Simulation summary

crystal	system	method	remark	core-level Al 2p3/2 binding energy (from the vacuum level of the adsorbate-free surface, calibrated to one measured line) [eV]
bare α-Al2O3(0001)	surface Al atom (bonded to 3 O, and to F of the adsorbate; 0.3 Å above the adsorbate-free surface's top heavy atom; one of 3 alike) beside intact adsorbed TiF4, coverage 0.73 per nm²	PBEsol ΔSCF on r²SCAN+rVV10 geometries	its lab check passed, but had no case like this; partly dissociated, with a bond stretched by over 18%; its calibration, in a metal, may not carry over	78.99